Calculated properties

1. CdHgS$_2$ (Fdd2): Stillinger-Weber (force field) V/N 25.0 Å³/atom
2. Ir$_4$YBiO$_{12}$ (C2/m): HISS V/N 12.5 Å³/atom